crystal, case, functional, remark, ²⁷Al Fermi contact coupling A_iso [MHz], b(²⁷Al) = (A∥ − A_iso)/2 [MHz]
AlN, "vacancy-Ca pair (v_{N}–Ca_{Al}), charge +1, spin 1/2, about Cs symmetry, nucleus: Al with 3 N at 1.82 to 1.84 Å, 3.75 Å from the atom with the most spin", DD-PBE0 on HSE06 geometries, the isotropic part lacks core polarization, -7.15, 2.27